Simulation summary

* LiCo(SO4)(OH) (P21/c): r2SCAN+U mean Bader atomic volume of lithium 3.1 Å3, mean Bader atomic volume of cobalt 9.6 Å3, mean Bader atomic volume of hydrogen 1.8 Å3, mean Bader atomic volume of sulfur 3.4 Å3, mean Bader atomic volume of oxygen 14.4 Å3